Crystal, Space group, Case, Theory, Remark, Result
rock salt lead selenide, -, "substitutional Ta impurity at the Pb site, with the pure elements as reservoirs", hybrid DFT (HSE06), a hybrid suits this metal reservoir poorly; not checked against measurements, E_form (EF at midgap) -0.10 eV; equilibrium charge state for a mid-gap Fermi level 3 e; defect formation energy of the +3 charge state for EF at the valence band edge -1.19 eV
zinc-blende BP, F-43m, "Pb on B's site, with the pure elements as reservoirs", r2SCAN with HSE06 band edges, not converged with the cell's size; not checked against measurements, E_form (EF at midgap) 6.50 eV; equilibrium charge state for a mid-gap Fermi level 1 e
ferroelectric lithium tantalate, -, "substitutional Pt impurity at the Ta site, with the pure elements as reservoirs", hybrid DFT (HSE06), a hybrid suits this metal reservoir poorly; not checked against measurements, E_form (EF at midgap) 9.40 eV; equilibrium charge state for a mid-gap Fermi level -1 e; defect formation energy of the +3 charge state for EF at the valence band edge 7.53 eV; defect formation energy of the +2 charge state for EF at the valence band edge 8.11 eV; defect formation energy of the +1 charge state for EF at the valence band edge 9.26 eV; defect formation energy of the 0 charge state for EF at the valence band edge 10.60 eV
InAl3P4, "P-43m, No. 215", "substitutional Li impurity at the Al site, an ordered alloy, with the pure elements as reservoirs", hybrid DFT (HSE06), not checked against measurements, E_form (EF at midgap) 1.98 eV; equilibrium charge state for a mid-gap Fermi level -2 e; defect formation energy of the +4 charge state for EF at the valence band edge 2.15 eV; defect formation energy of the +2 charge state for EF at the valence band edge 2.52 eV; defect formation energy of the 0 charge state for EF at the valence band edge 3.12 eV; defect formation energy of the -1 charge state for EF at the valence band edge 3.56 eV
3R-molybdenum disulfide, "R3m, No. 160", "substitutional Pd impurity at the Mo site, with the pure elements as reservoirs", rev-vdW-DF2 with HSE06 band edges, a lower state may be missing; not checked against measurements, E_form (EF at midgap) 4.93 eV; equilibrium charge state for a mid-gap Fermi level -1 e
MgZn7Se8, F-43m, "Au on Zn's site, an ordered alloy, on the 4b site with 4 Se neighbours at a mean 2.47 Å, with the pure elements as reservoirs", hybrid DFT (HSE06), not checked against measurements, E_form (EF at midgap) 2.41 eV; equilibrium charge state for a mid-gap Fermi level -1 e; defect formation energy of the +1 charge state for EF at the valence band edge 2.64 eV; defect formation energy of the 0 charge state for EF at the valence band edge 2.79 eV; defect formation energy of the -1 charge state for EF at the valence band edge 3.66 eV
dysprosium oxide, "Ia-3, No. 206", "Ar at an interstitial site, with the pure elements as reservoirs", r2SCAN with HSE06 band edges, a lower state may be missing; the guest's 4f shell is frozen; not checked against measurements, E_form (EF at midgap) 4.10 eV; equilibrium charge state for a mid-gap Fermi level 0.00 e
cubic perovskite strontium titanate, -, "substitutional Bi impurity at the Ti site, with the pure elements as reservoirs", hybrid DFT (HSE06), a hybrid suits this metal reservoir poorly; not checked against measurements, E_form (EF at midgap) 8.21 eV; equilibrium charge state for a mid-gap Fermi level 1 e; defect formation energy of the +1 charge state for EF at the valence band edge 6.54 eV
indium antimonide-I, -, "substitutional Nb impurity at the In site, with the pure elements as reservoirs", r2SCAN+rVV10 with HSE06 band edges, an unsure finite-size correction; not checked against measurements, E_form (EF at midgap) 1.90 eV; equilibrium charge state for a mid-gap Fermi level 0.00 e
antimonselite (antimony selenide), -, "substitutional Gd impurity at the Sb site, on the 4c site with 6 Se neighbours at a mean 2.95 Å, with the pure elements as reservoirs", r2SCAN+rVV10 with HSE06 band edges, the guest's 4f shell is frozen; not checked against measurements, E_form (EF at midgap) -4.51 eV; equilibrium charge state for a mid-gap Fermi level 0.00 e
MgZn3Se4, "P-43m, No. 215", "substitutional N impurity at the Se site, an ordered alloy, with the pure elements as reservoirs", rev-vdW-DF2 with HSE06 band edges, not checked against measurements, E_form (EF at midgap) 1.99 eV; equilibrium charge state for a mid-gap Fermi level -1 e
Zn4SeS3, "P-43m, No. 215", "substitutional Hf impurity at the Zn site, an ordered alloy, with the pure elements as reservoirs", hybrid DFT (HSE06), a hybrid suits this metal reservoir poorly; not checked against measurements, E_form (EF at midgap) 0.09 eV; equilibrium charge state for a mid-gap Fermi level 2 e; defect formation energy of the +2 charge state for EF at the valence band edge -2.94 eV; defect formation energy of the +1 charge state for EF at the valence band edge -0.93 eV; defect formation energy of the 0 charge state for EF at the valence band edge 1.73 eV
cubic calcium fluoride, -, "substitutional Nb impurity at the Ca site, with the pure elements as reservoirs", hybrid DFT (HSE06), a hybrid suits this metal reservoir poorly; not checked against measurements, E_form (EF at midgap) 3.30 eV; equilibrium charge state for a mid-gap Fermi level 1 e; defect formation energy of the +3 charge state for EF at the valence band edge -9.59 eV; defect formation energy of the +2 charge state for EF at the valence band edge -6.11 eV; defect formation energy of the +1 charge state for EF at the valence band edge -1.42 eV; defect formation energy of the 0 charge state for EF at the valence band edge 6.65 eV
Al8SbAs7, F-43m, "Cl on Sb's site, an ordered alloy, with the pure elements as reservoirs", rev-vdW-DF2 with HSE06 band edges, not checked against measurements, E_form (EF at midgap) -0.50 eV; equilibrium charge state for a mid-gap Fermi level 2 e
anatase titanium dioxide, "I41/amd, No. 141", "substitutional Y impurity at the Ti site, with the pure elements as reservoirs", hybrid DFT (HSE06), a hybrid suits this metal reservoir poorly; not checked against measurements, E_form (EF at midgap) 1.42 eV; equilibrium charge state for a mid-gap Fermi level -1 e; defect formation energy of the +2 charge state for EF at the valence band edge 0.16 eV; defect formation energy of the +1 charge state for EF at the valence band edge 1.04 eV; defect formation energy of the -1 charge state for EF at the valence band edge 3.25 eV
Al7BN8, Cm, "Ir on Al's site, an ordered alloy, on the 4b site with 4 N neighbours at a mean 1.90 Å, with the pure elements as reservoirs", r2SCAN with HSE06 band edges, not checked against measurements, E_form (EF at midgap) 7.03 eV; equilibrium charge state for a mid-gap Fermi level 0.00 e
alpha-As2Te3, C2/m, "Ca on As's site, on the 4i site with 3 Te neighbours at a mean 2.67 Å, with the pure elements as reservoirs", r2SCAN+rVV10 with HSE06 band edges, not checked against measurements, E_form (EF at midgap) -3.05 eV; equilibrium charge state for a mid-gap Fermi level -1 e
zinc blende cadmium telluride, -, "substitutional Ga impurity at the Cd site, with the pure elements as reservoirs", hybrid DFT (HSE06), not checked against measurements, E_form (EF at midgap) 0.33 eV; equilibrium charge state for a mid-gap Fermi level 1 e; defect formation energy of the +1 charge state for EF at the valence band edge -0.46 eV
GaAlSb2, "P-4m2, No. 115", "substitutional Zr impurity at the Al site, an ordered alloy, with the pure elements as reservoirs", hybrid DFT (HSE06), a hybrid suits this metal reservoir poorly; not checked against measurements, E_form (EF at midgap) 1.34 eV; equilibrium charge state for a mid-gap Fermi level 1 e; defect formation energy of the +1 charge state for EF at the valence band edge 0.79 eV; defect formation energy of the 0 charge state for EF at the valence band edge 1.38 eV
zircon (ZrSiO4), -, "substitutional Ba impurity at the Si site, with the pure elements as reservoirs", rev-vdW-DF2 with HSE06 band edges, not converged with the cell's size; not checked against measurements, E_form (EF at midgap) 8.17 eV; equilibrium charge state for a mid-gap Fermi level -2 e
galena (PbS), Fm-3m, "Ge on S's site, with the pure elements as reservoirs", rev-vdW-DF2 with HSE06 band edges, a lower state may be missing; not checked against measurements, E_form (EF at midgap) 2.58 eV; equilibrium charge state for a mid-gap Fermi level -2 e
stibnite antimony trisulfide, "Pnma, No. 62", "Pd at an interstitial site, with the pure elements as reservoirs", hybrid DFT (HSE06), a lower state may be missing; a hybrid suits this metal reservoir poorly; not checked against measurements, E_form (EF at midgap) 0.23 eV; equilibrium charge state for a mid-gap Fermi level 0.00 e; defect formation energy of the +4 charge state for EF at the valence band edge -1.77 eV; defect formation energy of the +2 charge state for EF at the valence band edge -1.26 eV; defect formation energy of the 0 charge state for EF at the valence band edge 0.23 eV; defect formation energy of the -2 charge state for EF at the valence band edge 2.65 eV
CuAu-ordered GaAlAs2, -, "substitutional Re impurity at the Al site, an ordered alloy, with the pure elements as reservoirs", hybrid DFT (HSE06), a hybrid suits this metal reservoir poorly; not checked against measurements, E_form (EF at midgap) 3.65 eV; equilibrium charge state for a mid-gap Fermi level 0.00 e; defect formation energy of the +2 charge state for EF at the valence band edge 3.08 eV; defect formation energy of the +1 charge state for EF at the valence band edge 3.10 eV; defect formation energy of the 0 charge state for EF at the valence band edge 3.65 eV; defect formation energy of the -1 charge state for EF at the valence band edge 5.41 eV
zinc blende gallium antimonide, "F-43m, No. 216", "Li at an interstitial site, with the pure elements as reservoirs", rev-vdW-DF2 with HSE06 band edges, an unsure finite-size correction; a lower state may be missing; not checked against measurements, E_form (EF at midgap) -0.34 eV; equilibrium charge state for a mid-gap Fermi level 1 e